DFT results

Formula	Space group	System	Method	Remark	Highest-frequency Γ mode without LO–TO splitting [cm⁻¹]
Mg2CdZnO4	I-42m	+1.6% biaxial strain in the (001) plane	r2SCAN meta-GGA	without LO-TO splitting	523
BaMgCu	P4/nmm	-	HSE06 hybrid DFT	without LO-TO splitting	231
HfSi5C6	R3	-	DFT (PBEsol)	without LO-TO splitting	876
Cs2KMoBrF5	I4mm	-1.5% biaxial strain in the (001) plane	HSE06 hybrid DFT	without LO-TO splitting	483
TiNi2In	Fm-3m	-	DFT-LDA	without LO-TO splitting	228
Ta3TiC2Sn2	P3m1	-	PET-OMAD-S (machine-learned potential)	without LO-TO splitting	659
In4P3As	R-3m	-	GFN1-xTB (tight binding)	without LO-TO splitting	285
Ti2SnS2Se4	P3m1	-	rVV10	without LO-TO splitting	324